Calculated properties

At the ωB97M-V/C-PCM//B3LYP-D4 level, the aqueous reaction H3PO4 + Ge(OH)2(OGeH3)2 → P(O)(OH)2(OGe(OH)2(OGeH3)) + GeH3(OH) (undissociated molecules at 1 mol/L in pure water, no explicit solvent) (remark: checked against only a few measurements) shows a reaction Gibbs energy ΔrG at 25 °C of 4.4 kJ/mol.
At the r2SCAN-D4/SMD//B3LYP-D4 level, the aqueous transformation of the reactants H2O and Sc(OH)2(OScCl2(H2O))(H2O) into the products ScCl2(OH)(H2O) and Sc(OH)3(H2O) (undissociated molecules at 1 mol/L in pure water, no explicit solvent) (remark: checked against only a few measurements) shows a reaction Gibbs energy ΔrG at 25 °C of 37.8 kJ/mol.
At the ωB97M-V/SMD//B3LYP-D4 level, the solution-phase reaction CH3C(O)OOH + GeF2(OH)(SiH3) → CH3COOH + GeF2(OH)(OSiH3) (solvent: water) (undissociated molecules at 1 mol/L in pure water, no explicit solvent) (remark: checked against only a few measurements) shows a reaction Gibbs energy ΔrG at 25 °C of -418.8 kJ/mol and an electronic energy of reaction of -426.5 kJ/mol.
At the ωB97M-V/SMD//B3LYP-D4 level, the aqueous reaction S(O)2(OH)(OOH) + H16Si10 (SMILES [SiH2]1[SiH]2[SiH2][SiH]3[SiH2][SiH]1[SiH2][SiH]([SiH2]2)[SiH2]3) → H16OSi10 (SMILES O1[SiH2][SiH]2[SiH2][SiH]3[SiH2][SiH]1[SiH2][SiH]([SiH2]2)[SiH2]3) + H2SO4 (undissociated molecules at 1 mol/L in pure water, no explicit solvent) (remark: checked against only a few measurements) shows a reaction Gibbs energy ΔrG at 25 °C of -485.6 kJ/mol and an electronic energy of reaction of -489.1 kJ/mol.
According to DLPNO-CCSD(T)/CBS//B3LYP-D4 plus ωB97M-V/SMD solvation, the formation of Si(OH)2(OSiH3)(OP(O)(OH)2) and CH4 from Si(OH)2(CH3)(OSiH3) and H3PO4 in water (undissociated molecules at 1 mol/L in pure water, no explicit solvent) (remark: checked against only a few measurements) has a reaction Gibbs energy ΔrG at 25 °C of -93.2 kJ/mol.
According to PBE0-D3(BJ)/SMD//B3LYP-D4, the solution-phase reaction SiH3(NH2) + H2O → SiH2(OH)(NH2) + H2 (solvent: water) (undissociated molecules at 1 mol/L in pure water, no explicit solvent) (remark: checked against only a few measurements) has a reaction Gibbs energy ΔrG at 25 °C of -74.5 kJ/mol.
According to ωB97M-V/SMD//B3LYP-D4, the aqueous reaction C6H16Si4 (SMILES C1[SiH]2C[SiH]3C[SiH]1C[SiH](C2)C3) + H2O → C6H18OSi4 (SMILES C[SiH]1C[SiH]2C[SiH](O)C[SiH](C1)C2) (undissociated molecules at 1 mol/L in pure water, no explicit solvent) (remark: checked against only a few measurements) has a reaction Gibbs energy ΔrG at 25 °C of -55.0 kJ/mol and an electronic energy of reaction of -80.0 kJ/mol.
According to LC-ωPBE-D3(BJ)/SMD//B3LYP-D4, the step Si(OH)3(OS(O)2(OH)) + H2O2 → H2SO4 + Si(OH)3(OOH) in aqueous medium (undissociated molecules at 1 mol/L in pure water, no explicit solvent) (remark: checked against only a few measurements) has a reaction Gibbs energy ΔrG at 25 °C of 13.2 kJ/mol.
At the PBE0-D3(BJ)/SMD//B3LYP-D4 level, the solution-phase reaction SiF3(SiH2CH3) + H2O2 → SiF3(OSiH2CH3) + H2O (solvent: water) (undissociated molecules at 1 mol/L in pure water, no explicit solvent) (remark: checked against only a few measurements) shows a reaction Gibbs energy ΔrG at 25 °C of -521.9 kJ/mol.
At the ωB97M-V/C-PCM//B3LYP-D4 level, the aqueous reaction H3PO4 + [Si(O)(OSiH3)3]⁻ → [Si(O)(OSiH3)2(OP(O)(OH)2)]⁻ + SiH3(OH) (undissociated molecules at 1 mol/L in pure water, no explicit solvent) (remark: checked against only a few measurements) shows a reaction Gibbs energy ΔrG at 25 °C of -70.1 kJ/mol.
According to LC-ωPBE-D3(BJ)/SMD//B3LYP-D4, the aqueous reaction HOOCCOOH + Ge(OH)3(OGe(OH)3) → Ge(OH)3(OC(O)(C(O)(OH))) + Ge(OH)4 (undissociated molecules at 1 mol/L in pure water, no explicit solvent) (remark: checked against only a few measurements) has a reaction Gibbs energy ΔrG at 25 °C of 5.7 kJ/mol.
At the r2SCAN-D4/SMD//B3LYP-D4 level, the aqueous reaction H2O2 + Si(OH)3(OSiF2(OH)) → SiF2(OH)(OOH) + Si(OH)4 (undissociated molecules at 1 mol/L in pure water, no explicit solvent) (remark: checked against only a few measurements) shows a reaction Gibbs energy ΔrG at 25 °C of 29.8 kJ/mol.
According to PBE0-D3(BJ)/SMD//B3LYP-D4, the aqueous reaction H2O2 + Sn(OH)(CH3)2(OSn(OH)2(CH3)) → Sn(OH)(CH3)2(OOH) + Sn(OH)3(CH3) (undissociated molecules at 1 mol/L in pure water, no explicit solvent) (remark: checked against only a few measurements) has a reaction Gibbs energy ΔrG at 25 °C of 2.1 kJ/mol.
According to ωB97M-V/SMD//B3LYP-D4, the solution-phase reaction HF + Sn(OH)3(OSiF3) → SiF4 + Sn(OH)4 (solvent: water) (undissociated molecules at 1 mol/L in pure water, no explicit solvent) (remark: checked against only a few measurements; the continuum hydrates HF too weakly) has a reaction Gibbs energy ΔrG at 25 °C of -10.5 kJ/mol and an electronic energy of reaction of 2.0 kJ/mol.
According to ωB97M-V/C-PCM//B3LYP-D4, the aqueous reaction HF + H16Ge10O (SMILES [OH][Ge]12[GeH2][GeH]3[GeH2][GeH]([GeH2][GeH]([GeH2]3)[GeH2]1)[GeH2]2) → H17FGe10O (SMILES [OH][Ge]1([F])[GeH2][GeH]2[GeH2][GeH]([GeH3])[GeH2][GeH]([GeH2]2)[GeH2]1) (undissociated molecules at 1 mol/L in pure water, no explicit solvent) (remark: checked against only a few measurements) has a reaction Gibbs energy ΔrG at 25 °C of -5.6 kJ/mol.
According to PBE0-D3(BJ)/SMD//B3LYP-D4, the solution-phase reaction SiH2(NH2)2 + H2O2 → SiH(OH)(NH2)2 + H2O (solvent: water) (undissociated molecules at 1 mol/L in pure water, no explicit solvent) (remark: checked against only a few measurements) has a reaction Gibbs energy ΔrG at 25 °C of -439.6 kJ/mol.